Formula  Symmetry  Case  Functional  Remark  Result
C-doped Σ9 (221)[1$\bar{1}$0] symmetric tilt grain boundary in fcc Ir  -  interstitial solute, areal density 1.13 nm⁻²  LAK + Landauer transport  the same calculation in r2SCAN missed its lab check on pure metals' clean boundaries; may not be converged  excess specific resistance relative to the clean boundary 0.036 fΩ m²; RA 0.711 fΩ m²; mean probability of electron backscattering at the interface 57.8 %; ballistic Landauer conductance per unit area 0.8133 ×10¹⁵ S/m²
OH-terminated amorphous HfO$_{2}$ (6.7 OH nm⁻²)  -  reaction O-H* + MoO2Cl2 → O-MoO2Cl* + HCl at a full inhibitor layer of aniline (bound by aniline + OH* → C6H6N* + H2O; 4.2 per nm²), less one molecule per cell,, at a gas pressure of 10 Pa, in a 1.19 nm² simulation cell  transition-state theory on rev-vdW-DF2//r²SCAN+rVV10  not checked against measurements; a higher saddle may lie on the way; one patch of a glass that a learned potential made; with estimated vibrations  log10(net TOF / s⁻¹) at 250 °C, without competing reactions -2.5; log10(net TOF / s⁻¹) at 400 °C, without competing reactions -2.2; log10(net TOF / s⁻¹) at 550 °C, without competing reactions -2.0
fcc Cu(111) / ~20 Å melt-quenched TaN / fcc Cu(111) junction  -  mean of 3 small samples, listed from the bottom up, close-packed rows parallel, the two leads aligned  r2SCAN  this method missed its lab check; a learned potential made the glass  W$_{sep}$,rigid at the weakest cut 2.67 J m-2; relaxed work of separation at the weakest unrelaxed cut 1.86 J m-2
cubic diamond (C)  -  magnesium at a substitutional site, charge 0, spin 1, about C3v symmetry, nucleus: C with 4 C at 1.53 to 1.54 Å, 3.7 Å from the atom with the most spin, mean of 6 alike  PBEsol on HSE06 geometries  not a gapped ground state in this method  isotropic HFCC for ¹³C 2.34 MHz; dipolar ¹³C hyperfine coupling constant T (A∥ = a$_{iso}$ + 2T) 0.70 MHz; net spin within the atom's Voronoi cell 0.009 electrons
gaseous RuI  -  name: ruthenium monoiodide  ωB97X-D3(BJ)  -  charge on the Ru atom from Hirshfeld population analysis (HPA) 0.27 e; charge on the I atom from Hirshfeld population analysis (HPA) -0.27 e; Hirshfeld spin density on Ru 2.81; Hirshfeld spin density on I 0.19
dissociation of CBrI$_{3}$⁻ into CBrI$_{2}$⁻ and I in the gas phase  -  -  ωB97M-V//ωB97X-D3(BJ)  not checked against measurements  reaction energy for dissociation at 0 K 1.14 eV
boron–potassium neutral-atom pair in isolation  -  zero of energy at infinitely separated atoms, lowest electronic state obtained  scalar-relativistic MP2  not checked against measurements  energy relative to the separated atoms at R = 0.07 Å 12162.5 eV; energy relative to the separated atoms at R = 0.1 Å 7206.0 eV; energy relative to the separated atoms at R = 0.125 Å 5079.8 eV; energy relative to the separated atoms at R = 0.15 Å 3773.1 eV; energy relative to the separated atoms at R = 0.2 Å 2290.5 eV; energy relative to the separated atoms at R = 0.25 Å 1482.0 eV
Al(C2H5)2(dmap) adsorbed on Al-terminated θ-CuAl2(001)  -  dmap: 1-dimethylamino-2-propoxide  optB88-vdW//rev-vdW-DF2  the same calculation in rev-vdW-DF2 missed its lab check  ΔE$_{ads}$ (negative for stable adsorption) -1.93 eV; formation energy referenced to solid Al and gas-phase CH$_{4}$, H$_{2}$O, NH$_{3}$ and H$_{2}$ 3.53 eV
the gas-phase abstraction SiH2Cl2 + CF3 → SiHCl2 + CHF3  -  -  ωB97M-V//ωB97X-D3(BJ)  this method missed its lab check on activation energies  ΔH‡(298 K) relative to separated reactants on the doublet surface 19.6 kJ/mol
the gas-phase reaction SnCl3Br → SnCl2Br + Cl  -  -  a collision-limit estimate on PBE0-D3(BJ)  not checked against measurements  upper limit of log10 k∞ (k∞ in s⁻¹) at 200 °C -19.7; upper limit of log10 k∞ (k∞ in s⁻¹) at 300 °C -13.2; upper limit of log10 k∞ (k∞ in s⁻¹) at 400 °C -8.7
4H-SiC(0001), with one H on each top Si atom, after adsorbing 1.0 O per nm²  -  reaction H2O(g) → O(surface) + H2(g), 0.98 nm² supercell  rev-vdW-DF2//r²SCAN+rVV10  r2SCAN+rVV10 missed its lab check on metals; on the hexagonally stacked one of this polytype's two terraces  ΔE$_{r}$ averaged over coverage from 0 to this value -0.88 eV
reaction BH$_{3}$* + Br* → BH$_{2}$* + HBr* on Mo(110) precovered with 6.2 Br per nm²  -  supercell area of 1.12 nm²  optB88-vdW//rev-vdW-DF2  not checked against measurements  energy of reaction with all species adsorbed separately 1.94 eV
polar orthorhombic (Pca21) ZrO2 with La on 3.12% of the cation sites, Ga on 3.12% of the cation sites and compensating vacancies on 1.56% of the O sites  -  stress-free, one quasi-random Zr30LaGaO63 cell, single domain, axis 1 the long one and 3 along the polarization as counted from fluorite  PBEsol  not checked against measurements  C11 338 GPa; C22 330 GPa; C33 327 GPa; C23 107 GPa; C13 101 GPa; C12 131 GPa
dried amorphous SiO$_{2}$ substrate with exposed, strained silicon sites and 1.4 × 10¹⁴ free OH groups per cm²  -  C atom (bonded to 2 H and 2 C; one of 2 alike) of intact adsorbed butanal, adsorbate coverage of 0.69 per nm²  r²SCAN+rVV10  one small patch, and a learned potential made the glass; the surface is metastable, as it has a lower form; at best metastable, as a reacted form is lower  length of the C–H bond 1.09 Å; d$_{min}$(C–C) 1.46 Å; upper end of the C–C bond-length range 1.56 Å; vertical distance above the highest heavy atom of the adsorbate-free surface 0.9 Å
gas-phase abstraction Ru(Me-amd)2(CO)2 + H → Ru(CH3NC(CH2)NCH3)(Me-amd)(CO)2 + H2  -  Me-amd: N,N'-dimethylacetamidinate  transition-state theory with Eckart tunneling on PBE0-D3(BJ)//ωB97X-D3(BJ)  not checked against measurements  log₁₀[k$_{∞}$(100 °C)/(cm³ molec⁻¹ s⁻¹)] -13.5; log₁₀[k$_{∞}$(200 °C)/(cm³ molec⁻¹ s⁻¹)] -13.0; log₁₀[k$_{∞}$(300 °C)/(cm³ molec⁻¹ s⁻¹)] -12.7; log₁₀[k$_{∞}$(400 °C)/(cm³ molec⁻¹ s⁻¹)] -12.4
gas-phase conversion of MoF$_{6}$ to Mo(SiH$_{3}$)F$_{5}$ via silylation by Si$_{2}$H$_{6}$ with release of SiH$_{3}$F  -  -  ωB97X-D3(BJ)  -  newly formed Mo–Si bond distance in product 1 2.53 Å; Mayer bond order between the newly bonded Mo and Si atoms in the first product 0.88; net atomic charge of Mo in the first product by Hirshfeld partitioning 0.95 e; d(Si–F) of the new bond in the second product 1.61 Å; Si–F Mayer bond order in the second product (new bond) 1.06; charge on the silicon centre in the second product by Hirshfeld partitioning 0.43 e
aqueous conversion of [Fe(C4H5NO4)(H2O)3]⁺ (octahedral, sextet, ligand bound by 1 amine N and 2 carboxyl O) to [Fe(C4H6NO4)(OH)(H2O)4]⁺ (octahedral, sextet, ligand bound by 1 carboxyl O, protonated at amine N)  -  balanced by liquid water; ligand, in any protonation state: L-aspartate  ωB97M-V/SMD//B3LYP-D4 with 12 explicit outer waters and a learned potential's vibrations  not checked against measurements; unsure by about 10 kJ/mol  standard Gibbs energy difference (products − reactants) at 25 °C 2.0 kJ/mol
otherwise H-covered InN(0001)-2×2 with N adatoms  -  reaction NH2* + H* → NH3(g) (recombinative desorption) at an adatom and the nearest rest atom (N-H and In-NH2), 1.30 nm² cell  r²SCAN+rVV10  -  transition-state interatomic distance of the H–N bond made in the reaction 1.28 Å; TS bond length of the N–H bond that is cleaved 1.43 Å; TS bond length of the In–N bond that is cleaved 2.32 Å; lower bound on the magnitude of the imaginary frequency at the transition state 1315 cm-1
the second transition state in the aqueous cleavage of the Mo-O bond of MoO2(OH)-OMoO2OH (a cluster model of MoO3) by HBr  -  3 further explicit waters, etchant at 1 mol/L, its parts already together, a path on which the metal first binds the new group; at this point: Mo-O breaks  ωB97M-V/SMD//B3LYP-D4  the vibrations don't confirm a saddle  Wiberg bond index of the Mo–O bond to the leaving group 0.08; IAO atomic charge at the Mo centre 1.72 e; q$_{IAO}$(leaving O) -0.70 e
Al$_{3}$Sc  #221  Al on Sc's site paired with one Sc vacancy  r2SCAN  not checked against measurements  migration volume ΔV$_{m}$ 11.4 Å³; Vineyard attempt frequency 150 THz; absolute value of the saddle-point imaginary phonon frequency 2.7 THz
amorphous indium-tin oxide with a cation ratio of In:Sn = 5:1  -  -  TASK  a learned potential made the glass; not checked against measurements  mean effective mass of electrons 0.233 mₑ
wurtzite-phase Al$_{0.67}$Sc$_{0.33}$N(0001) layer between two aluminum (111) contacts held at the same potential  -  abrupt-interface single-domain slab with 8 cation planes, minority cations forming ordered zigzag chains, film lattice imposed in plane on fcc Al, polarization directed toward higher plane numbers  r²SCAN+rVV10  not checked against measurements; an electrode reconstructed  mean net Bader charge on the cations of cation layer 7 2.23 e; mean net Bader charge on the cations of cation layer 8 2.06 e
polar orthorhombic (Pca21) Hf$_{0.75}$Zr$_{0.25}$O$_{2}$  -  zero stress, single Hf$_{24}$Zr$_{8}$O$_{64}$ SQS, homogeneous polarization switching via Pbcm, O ions crossing the cation planes  HSE06 on r²SCAN+rVV10 geometries  -  calculated energy band gap (at the transition state) 5.81 eV
Si on S's site in free-standing monolayer 1T-SnS2  -  -  HSE06  such values missed their lab check  (−1/−2) thermodynamic transition level above the valence band edge 2.78 eV; (−1/−2) thermodynamic transition level below the conduction band edge -0.26 eV; vacuum-aligned ε(-1/-2) -4.66 eV
La$_{2}$IrIn$_{8}$  #123  DFT-r2SCAN optimised crystal structure  PBEsol + Boltzmann transport with a constant relaxation time  the same calculation in r2SCAN missed its lab check on Hall coefficients for a constant mean free path; so anisotropic that a polycrystal's value can lie far from the mean  normal Hall coefficient at 295 K (low field along a, negative for n-type conduction) -2.55 ×10⁻¹⁰ m³/C; initial slope dρ_H/dB of the ordinary Hall resistivity at 295 K for B ∥ c (negative if electron-like) -4.77 ×10⁻¹⁰ m³/C; ordinary Hall coefficient R$_{0}$ in the weak-field limit at 295 K, averaged over directions (negative for electron-like carriers) -3.29 ×10⁻¹⁰ m³/C
Ta  Im-3m  Cr on Ta's site  RPBE  it's magnetic in only some functionals  μ_Cr of the defect atom (local, > 0 if aligned with the cell moment) 0.00 μ_B
gaseous Hf(vinyl)Cl3  -  name: trichloro(vinyl)hafnium  ωB97M-V without VV10//ωB97X-D3(BJ)  -  electric dipole moment 1.61 D
gas-phase dissociative ionization e⁻ + GeCl3(NMe2) → GeCl3⁺ + NMe2 + 2 e⁻  -  -  PBE0-D3(BJ)//ωB97X-D3(BJ)  not checked against measurements  thermodynamic threshold (T = 0 K) 11.44 eV
clean Rh(111)  -  O atom (bonded to H and O) of intact adsorbed H2O2, adsorbate coverage of 1.01 per nm²  r²SCAN ΔSCF on r²SCAN+rVV10 geometries  at best metastable, as a reacted form is lower  O 1s core-level binding energy relative to E$_{F}$ (calibrated against one experimental peak) 531.74 eV
cleavage of the Si–Cl bond in Si(SiH$_{3}$)$_{3}$–Cl (a cluster model of halogen-etched silicon) by NH$_{3}$ in aqueous solution  -  microsolvated by 3 extra waters, 1 mol/L etchant, associative route  LC-ωPBE-D3(BJ)/SMD//B3LYP-D4  this method missed its lab check; rough, as its top isn't a saddle  ΔG‡(25 °C, largest rise from reactants or any earlier minimum) 47.3 kJ/mol; base-10 logarithm of the per-bond Eyring rate in s⁻¹ at 25 °C and an etchant concentration of 1 mol L⁻¹ 4.5
free-standing (110) slab of nonpolar orthorhombic (Pbcn) Hf$_{0.5}$Zr$_{0.5}$O$_{2}$ with 6 cation layers  -  Miller indices referred to a 5.0 × 5.7 × 5.2 Å cell, alternating Hf and Zr planes, clean surface  r²SCAN+rVV10  not checked against measurements  average surface M–O_2c bond length 2.00 Å; ⟨q$_{Bader}$⟩ of surface O_2c -1.25 e; average surface M–O_3c bond length 2.09 Å; ⟨q$_{Bader}$⟩ of surface O_3c -1.35 e
the aqueous cleavage of the Ge-O bond of Ge(OH)3-OSiH3 (a cluster model of SiGe's oxide) by acetic acid  -  3 further explicit waters, etchant at 1 mol/L, associative path  LC-ωPBE-D3(BJ)/SMD//B3LYP-D4  this method missed its lab check  ΔG‡(25 °C, largest rise from reactants or any earlier minimum) 55.6 kJ/mol; base-10 logarithm of the per-bond Eyring rate in s⁻¹ at 25 °C and an etchant concentration of 1 mol L⁻¹ 3.1